Computed values

According to AM05, ordered Sn₁.₅Si₀.₅C (P3m1) (at 3 GPa) has a D(E) averaged from about 0.2 eV below to about 0.2 eV above E_F of 0.342 states/eV per atom.
At the GGA-PBEsol level, Li₄ScNbN₄ (P2/m) (-1% uniaxial strain along [100]) shows a volume per atom of 9.3 A^3/atom.
At the PET-MAD-S 1.6 (machine-learned potential) level, Al2NP (P3m1) (+2% biaxial strain in the (0001) plane) (remark: without LO-TO splitting) shows a highest Γ-point phonon frequency of 662 1/cm.
According to GFN1-xTB (tight binding), 2H-WSe2 (P63/mmc) (+1% biaxial strain in the (0001) plane) has a strain-induced change in total energy of 2.328 meV atom⁻¹ and an average of the two in-plane principal stresses (tension taken as positive) of 1.947 GPa.